{"compound": "interstitial Na atom in densified a-SiO2", "system": "charge +1, Fermi level at mid-gap, mean over cells' lowest sites", "method": "r²SCAN+rVV10 on r²SCAN geometries", "remark": "not checked against measurements; the glass is a bond-switching model", "solution energy relative to bulk Na [eV]": -2.08, "solution energy relative to an isolated Na atom [eV]": -3.21}